First-principles data

Formula & System & Theory & Remark & Result \\
\hline
loss of one H atom from adsorbed SiH(CH$_3$)$_3$ to the Mo(110) surface, leaving Si(CH$_3$)$_3$* and H*, at a silicon precoverage of 10.7 atoms per nm² & 1.12 nm² surface supercell & harmonic transition-state theory on optB88-vdW//rev-vdW-DF2 & the same calculation in rev-vdW-DF2 missed its lab check on clean surfaces' barriers; may be too fast, as any rise to the separated fragments isn't counted & log10 of the rate constant of the forward reaction in s⁻¹ at 200 °C 9.8; log10 of the rate constant of the forward reaction in s⁻¹ at 300 °C 10.2; log10 of the rate constant of the forward reaction in s⁻¹ at 400 °C 10.5; log10 of the probability of reaction per surface impingement from the gas at 300 °C -0.9 \\
(101) surface of α-cristobalite SiO$_2$ with 4.9 Q³ silanols/nm² & band of the Si-O stretch of OH bonded to Si (mixed with the motion of the slab's own bonds; bend of OH bonded to Si; one mode per cell) at the reacting site before the step O-Hf(C5H5)(NMe2)(OH)* + H2O → O-Hf(C5H5)(OH)2* + HNMe2 (earlier: HfCp(NMe2)3 binds at O-H and loses NMe2 as HNMe2, then H2O replaces the grafted group's NMe2 with OH, releasing HNMe2), 1.6 nm² supercell & PBEsol & not checked against measurements & IR intensity per cell with the field normal to the surface 1.3 km/mol \\